Computed values

[DFT-r2SCAN] zirconium nitride [Fm-3m], [100] compression with full transverse and shear relaxation: σ_true (compression positive) at compressive strain ε = 0.8% = 4.15 GPa, σ_true (compression positive) at compressive strain ε = 2% = 11.2 GPa, σ_true (compression positive) at compressive strain ε = 4% = 25.5 GPa, σ_true (compression positive) at compressive strain ε = 6% = 43.6 GPa, σ_true (compression positive) at compressive strain ε = 8% = 65.4 GPa, σ_true (compression positive) at compressive strain ε = 10% = 91.4 GPa
[RPBE] tungsten carbide [P-6m2], WC-type crystal, [10-10] compressive loading, cell otherwise free to relax: σ_true (compression positive) at compressive strain ε = 12% = 84.0 GPa, σ_true (compression positive) at compressive strain ε = 14% = 95.7 GPa, σ_true (compression positive) at compressive strain ε = 14.8% = 98.3 GPa, σ_true (compression positive) at compressive strain ε = 15.6% = 100.2 GPa
[RPBE] zinc oxide [P6_3mc], wurtzite-type, compressed along [10-10] with transverse and shear stresses relaxed to zero: σ_true (compression positive) at compressive strain ε = 12% = 10.9 GPa, σ_true (compression positive) at compressive strain ε = 14% = 11.9 GPa, σ_true (compression positive) at compressive strain ε = 16% = 12.1 GPa, σ_true (compression positive) at compressive strain ε = 18% = 11.7 GPa
[DFT-PBEsol] LiNbO3 [R3c], LiNbO3-type structure, in compression along [0001], other stresses relaxed (remark: past the first instability in r2SCAN): σ_true (compression positive) at compressive strain ε = 16% = 32.1 GPa
[DFT-PBEsol] platinum dialuminide [Fm-3m], fluorite phase, compressive loading parallel to [111], uniaxial stress condition (remark: past the first instability in r2SCAN): σ_true (compression positive) at compressive strain ε = 8% = 10.9 GPa, σ_true (compression positive) at compressive strain ε = 10% = 13.6 GPa, σ_true (compression positive) at compressive strain ε = 12% = 16.3 GPa, σ_true (compression positive) at compressive strain ε = 14% = 18.9 GPa, σ_true (compression positive) at compressive strain ε = 16% = 20.7 GPa, σ_true (compression positive) at compressive strain ε = 18% = 22.5 GPa